Q: What does r2SCAN-D4/SMD//B3LYP-D4 with no outer waters give for the aqueous equilibrium [Ru(H2O)6]³⁺ + C5H10NO2S⁻ ⇌ [Ru(C5H10NO2S)(H2O)3]²⁺ + 3 H2O (ligand, in any protonation state: L-methioninate) (remark: the same calculation in ωB97M-V/SMD missed its lab check; the method's mean absolute error on like measurements is 8.8 log units)?
A: The log stability constant (log₁₀ K) at 25 °C is 41.9.